When a 2D form of CoSe (bilayer, parallel stacking, Se above a hollow site) is calculated with r2SCAN+rVV10, the N(E) within ~0.2 eV of EF is 0.853 states/eV per atom and the interlayer binding energy Eb of the two sheets is 0.359 J/m². We ran HSE06+D3(BJ) on a sheet of Co2AsTe2 (two layers, parallel, Te over Co) and found that its N(E) within ~0.2 eV of EF is 0.168 states/eV per atom. We ran r2SCAN+rVV10 on a 2D form of Ni3GeTe2 (two monolayers stacked with a 180° twist, tellurium above germanium) and found that its N(E) within ~0.2 eV of EF is 0.542 states/eV per atom and its interlayer binding energy Eb of the two sheets is 0.479 J/m². We ran r2SCAN+rVV10 on a 2D form of FeCl2 (2L, θ = 180°, Cl atop Cl) and found that its N(E) within ~0.2 eV of EF is 0.716 states/eV per atom, its DOS spin polarization near EF is -100 %, its maximum local spin moment is 3.610 μB and its interlayer binding energy Eb of the two sheets is 0.140 J/m². We ran rVV10 on a 2D form of MnSeTe (bilayer, 0° twist, Se atop Se) and found that its N(E) within ~0.2 eV of EF is 0.545 states/eV per atom, its DOS spin polarization near EF is 12.97 %, its maximum local spin moment is 3.058 μB and its interlayer binding energy Eb of the two sheets is 0.434 J/m². When a 2D form of Ni2AsSe2 is calculated with LDA (VWN), the N(E) within ~0.2 eV of EF is 0.532 states/eV per atom. We ran vdW-DF2 on a 2D form of NiTe (2L, θ = 180°, Te aligned over a deeper Te atom) and found that its N(E) within ~0.2 eV of EF is 0.989 states/eV per atom and its interlayer binding energy Eb of the two sheets is 0.433 J/m². We ran rev-vdW-DF2 on a 2D form of TaS2 (2L, θ = 180°, S atop S) and found that its N(E) within ~0.2 eV of EF is 0.799 states/eV per atom and its interlayer binding energy Eb of the two sheets is 0.252 J/m². When a 2D form of InSb2Te4 (bilayer, 0° twist, Te atop Sb) is calculated with r2SCAN+D3(BJ) (remark: doubtful), the N(E) within ~0.2 eV of EF is 0.462 states/eV per atom. When a 2D form of Mn2SSe2 (bilayer, 0° twist, Se atop Se) is calculated with DFT-LDA, the N(E) within ~0.2 eV of EF is 0.818 states/eV per atom, the DOS spin polarization near EF is 21.70 %, the maximum local spin moment is 3.041 μB and the interlayer binding energy Eb of the two sheets is 0.178 J/m².